Ba<sub>4</sub>Sr<sub>2</sub>CaO<sub>7</sub> [Imm2, #44] by a learned potential, harmonic, on a structure that the potential relaxed and DFT didn't -> frequency of the softest zone-centre optic mode with a machine-learning interatomic potential (negative when imaginary) 46 cm⁻¹, MLIP highest zone-center phonon frequency without the non-analytical correction 529 cm⁻¹, lowest phonon frequency at cell-doubling wavevectors from a machine-learning potential (negative if imaginary) 24 cm⁻¹, imaginary soft-mode frequency from an ML potential (most negative value, 0 if none) 0 cm⁻¹, upper limit of the phonon spectrum predicted by an ML potential 573 cm⁻¹, ⟨ω<sub>ph</sub>⟩ (ML potential) 197 cm⁻¹
Tl<sub>4</sub>BaV<sub>2</sub>O<sub>8</sub> [I422, #97] by r²SCAN -> formation energy per atom -1.94 eV/atom
NaTlAl<sub>2</sub>Se<sub>4</sub> [I422, #97] by r2SCAN+rVV10 (remark: without LO-TO splitting) -> maximum zone-center phonon frequency (no LO-TO splitting) 409 cm⁻¹
TlB<sub>6</sub> [Pm-3m, #221] by r²SCAN -> mass density 5.86 g/cm³, formation energy ΔE<sub>cp</sub> relative to the most competing phases 246 meV atom⁻¹, E<sub>coh</sub> per atom 5.36 eV/atom, DOS at the Fermi level 0.41 per eV per atom
C11b NbSi<sub>2</sub> [I4/mmm, #139] by r2SCAN+rVV10 -> formation energy per atom -0.45 eV/atom [experiment: NbSi2 (P6222): formation enthalpy = -32.1 kcal/mol (298 K)]
LiTiB<sub>4</sub> [P6/mmm, #191] by r²SCAN -> formation energy per atom -0.57 eV/atom
MgHgSe<sub>2</sub> [I-42d, #122] by r2SCAN+rVV10 -> magnetization M 0.00 μB per atom
Li2Rh2Se3S [P3m1], temperature: 300, bands: hse06, carriers: holes, doping: 19 by perturbation theory (r2SCAN) -> electronic dielectric constant supplied to AMSET 14.1
LiRh<sub>2</sub>Sn [Fm-3m, #225] by r²SCAN -> minimum over directions of the r2SCAN phonon-limited resistivity ρ at 300 K 3.94 micro-ohm cm, maximum-to-minimum directional resistivity ratio from the r²SCAN functional 1, phonon-limited resistivity at 77 K from the Ziman formula (r2SCAN) 0.62 micro-ohm cm, phonon-limited temperature coefficient of resistivity α (r2SCAN, 300 K) 0.37 % per K, Drude mean free time of electrons at 300 K from the r2SCAN functional 36.9 fs, Drude plasma frequency calculated with r2SCAN 5.80 eV
half-Heusler MgPtSn, wavelength: 633, thickness: 10 by GGA-PBEsol -> b* (yellowness/blueness) 52, CIELAB chroma 52, total solar absorptance of a smooth, flat surface 26 %, T<sub>vis</sub> (daylight, 10 nm thick film) 64 %, bandwidth of hyperbolic dispersion 0.00 eV, difference in %R between polarizations (λ = 633 nm) 0 points
KAlSi2O6 [P21] by GGA-PBEsol -> magnetization M 0.00 μB per atom
TcRuAl<sub>2</sub> [P4/mmm, #123] by GGA-PBEsol -> mass density 7.73 g/cm³, DOS at the Fermi level 0.41 per eV per atom
La<sub>3</sub>Ga [Pm-3m, #221] by r²SCAN -> formation energy per atom -0.30 eV/atom
cubic PbTiO3 [Pm-3m] by HSE -> calculated direct gap E<sub>g</sub>^dir 2.73 eV, mass density 8.34 g/cm³, formation energy ΔE<sub>cp</sub> relative to the most competing phases 46 meV atom⁻¹ [experiment: PbTiO3 (P4mm): density = 7.9 g/cm³ (single crystal)]
SrPt<sub>2</sub>Cd<sub>4</sub> [P4<sub>2</sub>/mnm, #136] by GGA-PBEsol -> direction-averaged CLTE (PBEsol, full QHA, T = 300 K) 14.9 ×10⁻⁶ K⁻¹, proportion of the expansion from γ > 0 modes offset by γ < 0 modes at 300 K in PBEsol 4 %, mismatch between the PBEsol mean linear thermal expansion coefficient at 300 K and 21 × 10⁻⁶ K⁻¹ 7.5 ×10⁻⁶ K⁻¹
GeS [C2/m, #12] by an independent-particle absorption spectrum (r2SCAN+rVV10, shifted to HSE06's gap) -> refractive-index anisotropy at 589 nm 0.894, n at 589 nm 3.23, calculated offset of the absorption edge above E<sub>g</sub> 0.65 eV [experiment: GeS (Pnma): refractive index = 3.48 (at 589 nm)]
Li2Pd3PtH2 [P4/mmm] by GGA-PBEsol -> cell volume per atom 10.7 Å³ per atom
Si<sub>35</sub>BC<sub>35</sub>N [P31m, #157] by r²SCAN -> reflectance at a wavelength of 58.4 nm from time-dependent density functional theory 45.1 %, reflectance at a wavelength of 30.4 nm from time-dependent density functional theory 0.82 %, 1/α at 58.4 nm (TDDFT) 9.5 nm, 1/α at 30.4 nm (TDDFT) 46.5 nm
Al<sub>4</sub>Si<sub>9</sub>P<sub>3</sub> [P-4m2, #115] by r²SCAN -> magnetization M 0.00 μB per atom
NaPd<sub>2</sub>Zn<sub>3</sub> [P6/mmm, #191] by GGA-PBE -> cell volume per atom 17.8 Å³ per atom
MgGa2Te4 [P-42m] by r2SCAN+rVV10 -> formation energy ΔE<sub>cp</sub> relative to the most competing phases 20 meV atom⁻¹
Zr<sub>2</sub>P<sub>3</sub>S [P4mm, #99] by r2SCAN+rVV10 -> cell volume per atom 16.9 Å³ per atom
LiSi2As3 [Cc] by GW (G0W0@r2SCAN) -> calculated electronic band gap 1.45 eV
Ba<sub>4</sub>Zn<sub>5</sub>As<sub>2</sub>O<sub>6</sub> [I4/mmm, #139] by r²SCAN -> formation energy per atom -1.74 eV/atom